Calculated properties

formula  symmetry  case  functional  frequency below which heat is carried (50%) [cm-1]  frequency below which heat is carried (90%) [cm-1]
MgGaAlS4  #82  at 300 K  r²SCAN  55  108